Computed values

Formula  Symmetry  Method  Result
AgGa5Sr2  Cmcm  r2SCAN  number of electrons in occupied 4d states per Ag atom 9.8; band center ε_4d − EF of occupied Ag states -5.25 eV; number of electrons in occupied 4s states per Ga atom 1.2; band center ε_4s − EF of occupied Ga states -6.26 eV; number of electrons in occupied 4p states per Ga atom 2.3; band center ε_4p − EF of occupied Ga states -2.97 eV
Co2In5Nb4  P2/m  r2SCAN  number of electrons in occupied 5p states per In atom 2.1; band center ε_5p − EF of occupied In states -3.38 eV
BaPt10Y  Pmmm  r2SCAN  number of electrons in occupied 5p states per Ba atom 6.0; band center ε_5p − EF of occupied Ba states -12.60 eV; number of electrons in occupied 4d states per Y atom 1.8; band center ε_4d − EF of occupied Y states -3.27 eV; number of electrons in occupied 5d states per Pt atom 9.0; band center ε_5d − EF of occupied Pt states -3.24 eV
CoTiZn2  P2_1/m  r2SCAN  number of electrons in occupied 3d states per Ti atom 3.2; band center ε_3d − EF of occupied Ti states -1.78 eV; number of electrons in occupied 3d states per Co atom 7.9; band center ε_3d − EF of occupied Co states -2.27 eV; number of electrons in occupied 3d states per Zn atom 9.9; band center ε_3d − EF of occupied Zn states -7.48 eV
Au5Zr  P-62m  r2SCAN  number of electrons in occupied 4d states per Zr atom 3.1; band center ε_4d − EF of occupied Zr states -2.91 eV; number of electrons in occupied 5d states per Au atom 9.7; band center ε_5d − EF of occupied Au states -4.71 eV
CeGaSn2Cl8  P-1  r2SCAN+U  number of electrons in occupied 5s states per Sn atom 1.9; DOS-weighted average of E − E_VBM over occupied Sn 5s states -4.92 eV; number of electrons in occupied 5p states per Sn atom 1.3; number of electrons in occupied 3p states per Cl atom 5.4; DOS-weighted average of E − E_VBM over occupied Cl 3p states -2.89 eV
AlPtTi  P6_3/mmc  r2SCAN  number of electrons in occupied 3d states per Ti atom 2.8; band center ε_3d − EF of occupied Ti states -1.91 eV; number of electrons in occupied 5d states per Pt atom 8.9; band center ε_5d − EF of occupied Pt states -4.17 eV; number of electrons in occupied 3p states per Al atom 2.4; band center ε_3p − EF of occupied Al states -3.37 eV
lead zirconium oxide (PbZrO3)  Cm  r2SCAN  number of electrons in occupied 2p states per O atom 4.9; DOS-weighted average of E − E_VBM over occupied O 2p states -2.20 eV
Bi13O20  I23  r2SCAN  number of electrons in occupied 6s states per Bi atom 1.7; DOS-weighted average of E − E_VBM over occupied Bi 6s states -8.85 eV; number of electrons in occupied 6p states per Bi atom 1.4; DOS-weighted average of E − E_VBM over occupied Bi 6p states -4.06 eV; number of electrons in occupied 2p states per O atom 5.0; DOS-weighted average of E − E_VBM over occupied O 2p states -3.04 eV
Ca6ClNPb2  Fm-3m  r2SCAN+rVV10  number of electrons in occupied 6s states per Pb atom 1.8; DOS-weighted average of E − E_VBM over occupied Pb 6s states -8.33 eV; number of electrons in occupied 6p states per Pb atom 4.4; DOS-weighted average of E − E_VBM over occupied Pb 6p states -1.55 eV; number of electrons in occupied 2p states per N atom 4.9; DOS-weighted average of E − E_VBM over occupied N 2p states -3.37 eV
K2Ca2USe6  C2/m  r2SCAN+rVV10  number of electrons in occupied 3p states per K atom 6.0; DOS-weighted average of E − E_VBM over occupied K 3p states -13.00 eV; number of electrons in occupied 6d states per U atom 2.9; number of electrons in occupied 5f states per U atom 2.8; DOS-weighted average of E − E_VBM over occupied U 5f states -0.85 eV; number of electrons in occupied 4p states per Se atom 4.8
LaYMn4Si4  P4/mmm  r2SCAN  number of electrons in occupied 5d states per La atom 2.4; band center ε_5d − EF of occupied La states -2.84 eV; number of electrons in occupied 4f states per La atom 0.2; band center ε_4f − EF of occupied La states -1.84 eV; number of electrons in occupied 4d states per Y atom 2.2; band center ε_4d − EF of occupied Y states -2.90 eV
AuPtZn2  P4/mmm  r2SCAN  number of electrons in occupied 5d states per Pt atom 9.3; band center ε_5d − EF of occupied Pt states -3.73 eV; number of electrons in occupied 5d states per Au atom 9.8; band center ε_5d − EF of occupied Au states -5.26 eV; number of electrons in occupied 3d states per Zn atom 10; band center ε_3d − EF of occupied Zn states -7.81 eV
AgAl6Ga3  Cmc2_1  r2SCAN  number of electrons in occupied 3p states per Al atom 2.0; band center ε_3p − EF of occupied Al states -4.20 eV
Co3Ge5Sm2  Ibam  r2SCAN  number of electrons in occupied 4p states per Ge atom 2.8; band center ε_4p − EF of occupied Ge states -3.45 eV
ScMnRuAl  F-43m  r2SCAN  number of electrons in occupied 3p states per Al atom 2.5; DOS-weighted average of E − E_VBM over occupied Al 3p states -3.19 eV